DFT results

Within HSE06 on r²SCAN+rVV10 geometries, tetragonal (P42/nmc) ZrO2 with Te on 3.12% of the cation sites (stress-free, one quasi-random Zr31TeO64 cell) (remark: the same calculation in r2SCAN+rVV10 missed its lab check) is found to have a relative energy with respect to the ferroelectric Pca2_1 phase of 42.1 meV per formula unit.
Ba:HfO₂ in the antipolar Pbca phase, 6.25 cation% Ba, with compensating V_O on 3.12% of O sites (0 GPa, Hf₃₀Ba₂O₆₂ quasirandom supercell, single configuration) was studied in HSE06 on r²SCAN+rVV10 geometries (remark: not checked against measurements), where its relative energy with respect to the ferroelectric Pca2_1 phase equals -22.3 meV per formula unit.
Co:HfO₂ in the antipolar Pbca phase, 6.25 cation% Co, with compensating V_O on 3.12% of O sites (0 GPa, Hf₃₀Co₂O₆₂ quasirandom supercell, single configuration) was studied in DFT-LDA (remark: not checked against measurements), where its relative energy with respect to the ferroelectric Pca2_1 phase equals -16.1 meV per formula unit.
Within DFT (PBEsol), Sn:HfO₂, tetragonal P42/nmc, 3.12% cation-site substitution with 1.56% O-site vacancies that are not charge-compensated (0 GPa, Hf₃₁SnO₆₃ quasirandom supercell, single configuration) (remark: the same calculation in r2SCAN+rVV10 missed its lab check) is found to have a relative energy with respect to the ferroelectric Pca2_1 phase of 58.9 meV per formula unit.
Within r²SCAN+rVV10, P21/c HfO₂ co-doped with 12.5% La and 6.25% Ce on the cation sublattice, charge-compensated by vacancies on 3.12% of O sites (0 GPa, Hf₂₆La₄Ce₂O₆₂ quasirandom supercell, single configuration) (remark: not checked against measurements; the polar phase is strongly distorted) is found to have a relative energy with respect to the ferroelectric Pca2_1 phase of 40.3 meV per formula unit.
Ni-doped Pbcn HfO₂ (3.12 cat.% Ni) with compensating O vacancies on 1.56% of O sites (0 GPa, Hf₃₁NiO₆₃ quasirandom supercell, single configuration) was studied in DFT (r2SCAN) (remark: not checked against measurements), where its relative energy with respect to the ferroelectric Pca2_1 phase equals 32.9 meV per formula unit.
Within DFT (PBEsol), zinc-doped ZrO₂, monoclinic P21/c polymorph, 6.25% cation-site substitution, 3.12% of O sites vacant as compensation (0 GPa, Zr₃₀Zn₂O₆₂ quasirandom supercell, single configuration) (remark: not checked against measurements) is found to have a relative energy with respect to the ferroelectric Pca2_1 phase of -52.1 meV per formula unit.
Within DFT (PBEsol), tetragonal (P42/nmc) ZrO2 with Sb on 12.5% of the cation sites and compensating vacancies on 3.12% of the O sites (stress-free, one quasi-random Zr28Sb4O62 cell) (remark: the same calculation in r2SCAN+rVV10 missed its lab check; the tetragonal cell is distorted, and is tetragonal only on average) is found to have a relative energy with respect to the ferroelectric Pca2_1 phase of -25.1 meV per formula unit.
non-polar orthorhombic (Pbcn) Hf0.5Zr0.5O2 (stress-free, one quasi-random Hf16Zr16O64 cell) was studied in DFT (r2SCAN) (remark: not checked against measurements), where its relative energy with respect to the ferroelectric Pca2_1 phase equals 46.5 meV per formula unit.
monoclinic (P21/c) HfO₂ with Sc on 3.12% of cation sites and F on 1.56% of anion sites (0 GPa, Hf₃₁ScO₆₃F quasirandom supercell, single configuration) was studied in r²SCAN+rVV10 (remark: not checked against measurements), where its relative energy with respect to the ferroelectric Pca2_1 phase equals -43.3 meV per formula unit.
monoclinic (P21/c) HfO2 with Y on 12.5% of the cation sites and compensating vacancies on 3.12% of the O sites, with the dopants filling adjacent cation planes in turn, normal to the polar phase's a axis (stress-free, Hf28Y4O62 cell) was studied in DFT-LDA (remark: not checked against measurements), where its relative energy with respect to the ferroelectric Pca2_1 phase equals -26.4 meV per formula unit.
the nonpolar orthorhombic Pbcn polymorph of Hf₀.₅Zr₀.₅O₂ in which La occupies 12.5% of the metal positions and F occupies 6.25% of the anion positions (0 GPa, Hf₁₄Zr₁₄La₄O₆₀F₄ quasirandom supercell, single configuration) was studied in DFT (r2SCAN) (remark: not checked against measurements), where its relative energy with respect to the ferroelectric Pca2_1 phase equals 27.5 meV per formula unit.
Within r²SCAN+rVV10, defective monoclinic Hf₀.₂₅Zr₀.₇₅O₂ (P21/c) containing non-charge-compensated O vacancies, 6.25% of O sites (0 GPa, Zr₂₄Hf₈O₆₀ quasirandom supercell, single configuration) (remark: not checked against measurements) is found to have a relative energy with respect to the ferroelectric Pca2_1 phase of -26.4 meV per formula unit.
Within HSE06 on r²SCAN+rVV10 geometries, the tetragonal (P42/nmc) phase of ZrO₂ doped with Ga on 12.5% of cation sites, with 3.12% of the O sites vacant for charge compensation (0 GPa, Zr₂₈Ga₄O₆₂ quasirandom supercell, single configuration) (remark: the same calculation in r2SCAN+rVV10 missed its lab check; the polar phase is strongly distorted; the tetragonal cell is distorted, and is tetragonal only on average) is found to have a relative energy with respect to the ferroelectric Pca2_1 phase of -30.6 meV per formula unit.
Within DFT (PBEsol), chromium-doped ZrO₂, monoclinic P21/c polymorph, 6.25% cation-site substitution, 1.56% of O sites vacant as compensation (0 GPa, Zr₃₀Cr₂O₆₃ quasirandom supercell, single configuration) (remark: not checked against measurements) is found to have a relative energy with respect to the ferroelectric Pca2_1 phase of -49.1 meV per formula unit.
Within HSE06 on r²SCAN+rVV10 geometries, the nonpolar orthorhombic Pbcn polymorph of HfO₂ in which Y occupies 6.25% and Ce occupies 3.12% of the metal sites while vacancies on 1.56% of the O sites maintain electroneutrality (0 GPa, Hf₂₉Y₂CeO₆₃ quasirandom supercell, single configuration) (remark: not checked against measurements) is found to have a relative energy with respect to the ferroelectric Pca2_1 phase of 35.1 meV per formula unit.
antipolar HfO₂ (orthorhombic, Pbca, No. 61) with site occupancies of 12.5% Y (cation) and 6.25% F (anion) (0 GPa, Hf₂₈Y₄O₆₀F₄ quasirandom supercell, single configuration) was studied in r²SCAN+rVV10 (remark: not checked against measurements), where its relative energy with respect to the ferroelectric Pca2_1 phase equals -15.4 meV per formula unit.
Within HSE06 on r²SCAN+rVV10 geometries, t-ZrO₂ (space group P42/nmc) co-doped with 3.12% Al and 3.12% Ga on cation sites plus 1.56% compensating V_O per O site (0 GPa, Zr₃₀AlGaO₆₃ quasirandom supercell, single configuration) (remark: the same calculation in r2SCAN+rVV10 missed its lab check) is found to have a relative energy with respect to the ferroelectric Pca2_1 phase of -0.7 meV per formula unit.
Hf₀.₇₅Zr₀.₂₅O₂ with the monoclinic P21/c crystal structure (0 GPa, Hf₂₄Zr₈O₆₄ quasirandom supercell, single configuration) was studied in HSE06 on r²SCAN+rVV10 geometries (remark: not checked against measurements), where its relative energy with respect to the ferroelectric Pca2_1 phase equals -67.5 meV per formula unit.
Within DFT-LDA, tetragonal (P42/nmc) Hf0.5Zr0.5O2 with Y on 3.12% of the cation sites, Gd on 3.12% of the cation sites and compensating vacancies on 1.56% of the O sites (stress-free, one quasi-random Hf15Zr15YGdO63 cell) (remark: the same calculation in r2SCAN+rVV10 missed its lab check) is found to have a relative energy with respect to the ferroelectric Pca2_1 phase of 2.1 meV per formula unit.
tetragonal (P42/nmc) ZrO2 with Gd on 12.5% of the cation sites and Nb on 12.5% of the cation sites (stress-free, one quasi-random Zr24Gd4Nb4O64 cell) was studied in DFT-LDA (remark: the same calculation in r2SCAN+rVV10 missed its lab check), where its relative energy with respect to the ferroelectric Pca2_1 phase equals -34.7 meV per formula unit.
Within HSE06 on r²SCAN+rVV10 geometries, Sn-doped m-HfO₂ (space group P21/c), 6.25 cat.% Sn, with uncompensated O vacancies at 1.56% of O sites (0 GPa, Hf₃₀Sn₂O₆₃ quasirandom supercell, single configuration) (remark: not checked against measurements) is found to have a relative energy with respect to the ferroelectric Pca2_1 phase of -55.4 meV per formula unit.
Within DFT (PBEsol), Fe:Hf₀.₅Zr₀.₅O₂ in the antipolar Pbca phase, 12.5 cation% Fe, with compensating V_O on 3.12% of O sites (0 GPa, Hf₁₄Zr₁₄Fe₄O₆₂ quasirandom supercell, single configuration) (remark: not checked against measurements) is found to have a relative energy with respect to the ferroelectric Pca2_1 phase of 1.9 meV per formula unit.
defective monoclinic ZrO₂ (P21/c) containing non-charge-compensated O vacancies, 4.69% of O sites (supercell of Zr₃₂O₆₁, σij = 0 for all components) was studied in DFT-LDA (remark: not checked against measurements), where its relative energy with respect to the ferroelectric Pca2_1 phase equals -28.0 meV per formula unit.
monoclinic (P21/c) ZrO₂ with Al on 12.5% of cation sites and F on 6.25% of anion sites (0 GPa, Zr₂₈Al₄O₆₀F₄ quasirandom supercell, single configuration) was studied in DFT-LDA (remark: not checked against measurements; the polar phase is strongly distorted; a more distorted form of the stress-free polar phase is lower), where its relative energy with respect to the ferroelectric Pca2_1 phase equals -50.1 meV per formula unit.
Ce-doped tetragonal ZrO₂ (P42/nmc) with 12.5% of the cation sites substituted (0 GPa, Zr₂₈Ce₄O₆₄ quasirandom supercell, single configuration) was studied in DFT (r2SCAN) (remark: the same calculation in r2SCAN+rVV10 missed its lab check), where its relative energy with respect to the ferroelectric Pca2_1 phase equals 13.2 meV per formula unit.
Within HSE06 on r²SCAN+rVV10 geometries, t-phase ZrO₂ (P42/nmc) doped with 3.12% Al (cation-site basis) and 1.56% F (anion-site basis) (0 GPa, Zr₃₁AlO₆₃F quasirandom supercell, single configuration) (remark: the same calculation in r2SCAN+rVV10 missed its lab check) is found to have a relative energy with respect to the ferroelectric Pca2_1 phase of 21.8 meV per formula unit.
Within DFT (r2SCAN), Ce:ZrO₂, tetragonal P42/nmc, 6.25% cation-site substitution, dopants ordered into adjacent cation planes in turn perpendicular to the polar-phase c axis (supercell of Zr₃₀Ce₂O₆₄, σij = 0 for all components) (remark: the same calculation in r2SCAN+rVV10 missed its lab check) is found to have a relative energy with respect to the ferroelectric Pca2_1 phase of 18.5 meV per formula unit.
Within DFT-LDA, dysprosium-doped HfO₂, monoclinic P21/c polymorph, 12.5% cation-site substitution, 3.12% of O sites vacant as compensation (0 GPa, Hf₂₈Dy₄O₆₂ quasirandom supercell, single configuration) (remark: not checked against measurements) is found to have a relative energy with respect to the ferroelectric Pca2_1 phase of -20.4 meV per formula unit.
tetragonal (P42/nmc) Hf0.5Zr0.5O2 with Er on 12.5% of the cation sites and compensating vacancies on 3.12% of the O sites (stress-free, one quasi-random Hf14Zr14Er4O62 cell) was studied in HSE06 on r²SCAN+rVV10 geometries (remark: the same calculation in r2SCAN+rVV10 missed its lab check), where its relative energy with respect to the ferroelectric Pca2_1 phase equals -9.1 meV per formula unit.
antipolar orthorhombic (Pbca) HfO2 with Yb on 12.5% of the cation sites and compensating vacancies on 3.12% of the O sites (stress-free, one quasi-random Hf28Yb4O62 cell) was studied in r²SCAN+rVV10 (remark: not checked against measurements), where its relative energy with respect to the ferroelectric Pca2_1 phase equals -5.6 meV per formula unit.
Within HSE06 on r²SCAN+rVV10 geometries, HfO₂, tetragonal, S.G. P42/nmc, cation sites 3.12% Lu and 3.12% Ta (0 GPa, Hf₃₀LuTaO₆₄ quasirandom supercell, single configuration) (remark: the same calculation in r2SCAN+rVV10 missed its lab check) is found to have a relative energy with respect to the ferroelectric Pca2_1 phase of 70.6 meV per formula unit.